Computed values

Calculations on ScPdIn2 (Cmcm) with DFT (r2SCAN) yield an ε′(633 nm) of -0.91 and an imaginary part of the dielectric function at 633 nm of 17.
With r2SCAN+rVV10, we obtain for AgGeTeSe (P4mm, tetragonal) an ε′(633 nm) of 7.8 and an imaginary part of the dielectric function at 633 nm of 5.7.
Calculations on Bi₃Se₄ (Cmmm, orthorhombic) with r2SCAN+rVV10 yield an ε′(633 nm) of 17 and an imaginary part of the dielectric function at 633 nm of 26.
With DFT (r2SCAN), we obtain for La₅CoZn₂ (Pbam, orthorhombic) an ε′(633 nm) of -4.6 and an imaginary part of the dielectric function at 633 nm of 22.
Calculations on TiRhIr (P6₃/mmc, hexagonal) with DFT (r2SCAN) yield an ε′(633 nm) of 21 and an imaginary part of the dielectric function at 633 nm of 39.
Calculations on Zr₂Ta (Cm, monoclinic) with DFT (r2SCAN) yield an ε′(633 nm) of -6.0 and an imaginary part of the dielectric function at 633 nm of 16.
With DFT (r2SCAN), we obtain for Ta5W6Mo (Immm) an ε′(633 nm) of -4.3 and an imaginary part of the dielectric function at 633 nm of 19.
Calculations on Pd₂AuSn₄ (C2/m, monoclinic) with DFT (r2SCAN) yield an ε′(633 nm) of -13 and an imaginary part of the dielectric function at 633 nm of 25.
Calculations on BiPt2Te3 (P-3m1) with r2SCAN+rVV10 yield an ε′(633 nm) of -2.5 and an imaginary part of the dielectric function at 633 nm of 21.
With DFT (r2SCAN), we obtain for CaYZn₂ (P4/mmm, tetragonal) an ε′(633 nm) of 0.58 and an imaginary part of the dielectric function at 633 nm of 12.
With DFT (r2SCAN), we obtain for CaZrAs2 (R-3m) an ε′(633 nm) of 0.36 and an imaginary part of the dielectric function at 633 nm of 15.
Calculations on Sr₄Au₃Sn (Pmm2, orthorhombic) with DFT (r2SCAN) yield an ε′(633 nm) of -2.4 and an imaginary part of the dielectric function at 633 nm of 9.9.